First-principles data

Q: What does PBE give for In replacing Sn (In_Sn) (site 1 of 4) in Sn4GeSi3 [R3m] (+1% equibiaxial strain parallel to (0001), In doping level 6.25%)?
A: The density of electronic states g(E) within roughly 0.4 eV on either side of the Fermi level is 0.201 states/eV per atom.

Task: estimate the PBEsol result for ZrTiPd2Si4 [Pm].
Answer: density of electronic states g(E) within roughly 0.4 eV on either side of the Fermi level 0.370 states/eV per atom